Q: What does PW91 give for pyrochlore Lu$_2$Zr$_2$O$_7$ (Fd$\bar{3}$m, cubic)?
A: The directionally averaged hole effective mass (harmonic mean) is 1.227 m0.

Q: What does PBEsol give for cesium hafnium chloride (Cs$_2$HfCl$_6$) (Fm$\bar{3}$m, cubic) (+3% biaxial (110) strain at constant perpendicular cell length) (remark: doubtful)?
A: The directionally averaged hole effective mass (harmonic mean) is 2.071 m0.

Task: estimate the PBEsol result for Pb$_2$NiMoO$_6$ (Fm$\bar{3}$m, cubic) (remark: doubtful).
Answer: directionally averaged hole effective mass (harmonic mean) 0.704 m0

Task: estimate the PBEsol result for monoclinic indium germanate (ε_[010] = +2%, uniaxial).
Answer: directionally averaged hole effective mass (harmonic mean) 1.301 m0, ΔE vs. the undeformed cell 1.286 meV atom⁻¹ and uniaxial normal stress (compression negative) 1.739 GPa

Task: estimate the LDA result for Sc$_4$InN$_5$ (Immm, orthorhombic) (ε_[001] = -1.2%, uniaxial).
Answer: directionally averaged hole effective mass (harmonic mean) 0.490 m0, ΔE vs. the undeformed cell 2.082 meV atom⁻¹ and uniaxial normal stress (compression negative) -4.584 GPa

Task: estimate the r2SCAN result for MgZn$_3$O$_4$ (I$\bar{4}$2m, tetragonal).
Answer: directionally averaged hole effective mass (harmonic mean) 0.752 m0

Q: What does r2SCAN give for Li2GeO3 (Cmc21) (+1% biaxial strain in the (010) plane) (remark: doubtful)?
A: The directionally averaged hole effective mass (harmonic mean) is 2.968 m0.

Task: estimate the PBE result for GeBi$_3$SbSe$_7$ (P3m1, trigonal) (remark: doubtful: the gap is so narrow that the bands may be inverted).
Answer: directionally averaged hole effective mass (harmonic mean) 0.152 m0

Q: What does GLLB-SC give for BeCd$_2$HgS$_4$ (Pmm2, orthorhombic) (remark: doubtful)?
A: The directionally averaged hole effective mass (harmonic mean) is 0.477 m0.

Q: What does PBEsol give for Ba$_3$Zr$_2$O$_7$ (I4/mmm, tetragonal) (remark: doubtful)?
A: The directionally averaged hole effective mass (harmonic mean) is 1.433 m0.

Q: What does PBEsol give for CdZn$_3$S$_4$ (Amm2, orthorhombic)?
A: The directionally averaged hole effective mass (harmonic mean) is 0.358 m0.

Task: estimate the PBE result for GeSiO$_4$ (C222$_1$, orthorhombic) (ε_[001] = -1%, uniaxial).
Answer: directionally averaged hole effective mass (harmonic mean) 2.598 m0